Computed values

Sn2CaLi2Te4 [R-3m]; r2SCAN+rVV10; formation energy per atom: -0.89 eV/atom
sodium cuprate(III) [C2/m], temperature: 300; Boltzmann equation in PET-MAD, on a structure that the potential relaxed and DFT didn't; average phonon thermal conductivity at room temperature from Boltzmann transport with an ML potential: 16.83 W/mK; largest principal value of the lattice thermal conductivity tensor at room temperature (machine learning interatomic potential, phonon BTE): 35.06 W/mK; smallest eigenvalue of κ_lat (ML potential, phonon BTE, T = 300 K): 5.72 W/mK; ratio of maximum to minimum directional lattice thermal conductivity at room temperature from the Boltzmann transport equation with a machine learning interatomic potential: 6.13; mean phonon thermal conductivity κph at room temperature for isotopically pure material (Boltzmann transport, machine-learned force field): 16.96 W/mK; average phonon linewidth-to-frequency ratio at room temperature from the Boltzmann transport equation with a machine-learned interatomic potential: 2.06 %
Ti3MoC4 [R-3m]; r²SCAN; modulus of rigidity: 210 GPa; Young's modulus: 508 GPa
PdBe2O3 (101) [P4_2/mmc]; r²SCAN; WF: 5.54 eV
Ge4Se3 [P-31m]; HSE06; theoretical minimum direct band gap: 0.88 eV; density: 4.55 g cm⁻³; energy above the lowest-energy combination of other phases: 33 meV/atom
OsPTe [P2_1/c]; r2SCAN+rVV10; modulus of rigidity: 116 GPa; Young's modulus: 283 GPa
KSbSe2 [Cc]; r2SCAN+rVV10; net spin moment: 0.00 Bohr magnetons per atom
Al2TbC2 [P-3m1]; r²SCAN; V/N: 12.9 Å^3/atom
MnTiO4 [Pmc21]; HSE06, on the structure from r2SCAN+U, of the electrons alone, at long wavelengths; birefringence: 0.561; refractive index: 2.476
MgSnAsP [I212121], (101) surface; r2SCAN+rVV10; surface energy γ: 0.90 J m⁻²
AgSrLiSiS4 [I-4]; HSE06+D3; theoretical E_gap: 2.88 eV
MgTiCl6 [P-31m]; r2SCAN+U+rVV10; formation energy per atom: -1.82 eV/atom
Hg3Tl2S4 [C2/c]; r2SCAN+rVV10; density: 8.26 g cm⁻³; energy above the lowest-energy combination of other phases: -10 meV/atom; cohesive energy (E_coh): 2.45 eV/atom
Sn3Te2Se [Pnma]; HSE06; theoretical E_gap: 0.69 eV
Pd2Fe3SiSe12 [C2/c]; r²SCAN; density: 5.52 g cm⁻³; energy above the lowest-energy combination of other phases: 59 meV/atom; cohesive energy (E_coh): 3.48 eV/atom; electronic density of states at the Fermi level N(EF): 0.22 per eV per atom
Al15BN16 [P3m1]; r²SCAN; density: 3.28 g cm⁻³; cohesive energy (E_coh): 5.82 eV/atom
GaBeAsTe (110) [Pna2_1]; r2SCAN+rVV10; surface energy γ: 0.55 J m⁻²
Ti3MnPb4O12 [I4mm]; HSE06; theoretical E_gap: 2.21 eV
Mg15CdTe32 [R-3]; HSEsol; net spin moment: 0.00 Bohr magnetons per atom
sodium tetraselenophosphate [P-42_1c]; r2SCAN+rVV10; modulus of rigidity: 9 GPa; Young's modulus: 25 GPa
AgSbTe3 [R3m]; r2SCAN+D4; theoretical E_gap: 0.00 eV
La2Tl2GeSiO8 [P2_1]; r²SCAN; V/N: 14.9 Å^3/atom
Cu2SCl [R3m]; r²SCAN; net spin moment: 0.00 Bohr magnetons per atom
Bi3La3Li6Te4O24 [I4_132], temperature: 300; r²SCAN; largest eigenvalue of κ_lat (r2SCAN, phonon BTE, T = 300 K): 0.93 W/mK; isotopically pure average lattice thermal conductivity at room temperature (r2SCAN, BTE): 0.94 W/mK; four-phonon (4ph) share of scattering among the phonons responsible for heat transport at room temperature from the Peierls–Boltzmann equation in r2SCAN: 17.4 %; Λ at κ_cum/κL = 0.5 (r2SCAN phonon BTE, 300 K): 1.3 nm; lattice thermal conductivity along the a axis at room temperature from the Boltzmann transport equation with r2SCAN: 0.93 W/mK; κ_lat,b (300 K, BTE, r2SCAN): 0.93 W/mK
SnICl [Pnma]; r2SCAN, without spin-orbit coupling, averaged at 300 K, over all directions; average effective mass of holes: 2.41 m₀
TlRbSe [R3m]; at 0 K, r2SCAN+rVV10; largest clamped electro-optic coefficient: 9.86 pm/V; maximum clamped electro-optic figure of merit n³r: 135.1 pm/V; clamped (n³r/ε)_max with ε along the field: 13.79 pm/V
Ga2Sr2O5 [Pbca]; G₀W₀@r2SCAN (with r2SCAN's spin-orbit coupling added); theoretical G0W0+SOC direct band gap: 5.70 eV; theoretical difference between the direct and fundamental band gaps (G0W0+SOC): 0.00 eV
hübnerite (manganese(II) tungstate); r2SCAN+U; modulus of rigidity: 55 GPa; Young's modulus: 145 GPa
Re4Mo3W [C2]; r²SCAN; superconducting gap variation over the Fermi surface (r2SCAN): 25 %; clean-limit coherence length (r2SCAN): 9 nm; clean-limit London penetration depth (r2SCAN): 65 nm; r2SCAN-calculated λ × mean-squared phonon energy: 405 meV²; ωln: 13.3 meV
Ba3LaTl2Pb6 [P-3m1]; vdW-DF-cx; V/N: 34.5 Å^3/atom
CuNi2Mn3 (10-13) [P-3m1]; r²SCAN; WF: 4.25 eV
PdCuTe2I [Pnma]; r²SCAN; formation energy per atom: -0.23 eV/atom